DFT results

## Au3Cu (I4/mmm, #139)
MACE-MPA-0 (machine-learned potential) results
polycrystalline shear modulus in the Voigt-Reuss-Hill approximation: 20.03 GPa
Young's modulus E in the Hill approximation: 57.26 GPa
structural energy difference relative to the Pm-3m form: 2.20 meV per atom
isotropic Poisson ratio (VRH): 0.430

## CaZnSi (P6_3/mmc, #194), -0.75% biaxial strain in the (0001) plane
PET-OMAD-S (machine-learned potential) results
average volume per atom: 20.2 A^3/atom

## Ni3Cu2Ga (Cmmm, #65), +3% uniaxial strain along [001]
MS2 results
average DOS within approximately ±0.2 eV of the Fermi level: 0.582 states/eV per atom

## RbKCl2F12 (R-3, #148), -1% biaxial strain in the (11-20) plane
PET-OMat-S (machine-learned potential) results
average volume per atom: 15.9 A^3/atom